{"formula": "AlPt12Cr3", "sg": "#123", "xc": "HSE06", "remark": "doubtful: it includes the strain energy of another functional's geometry", "formation energy per atom [eV atom⁻¹]": -0.5}
{"formula": "PbFe7", "sg": "#139", "xc": "SCAN+rVV10", "remark": "doubtful: it includes the strain energy of another functional's geometry", "formation energy per atom [eV atom⁻¹]": 0.1}
{"formula": "PtNbTiSi3", "sg": "#38", "xc": "PBEsol", "formation energy per atom [eV atom⁻¹]": -0.6}
{"formula": "AlW6Ta", "sg": "#123", "xc": "MACE-MPA-0 (machine-learned potential)", "formation energy per atom [eV atom⁻¹]": 0.0}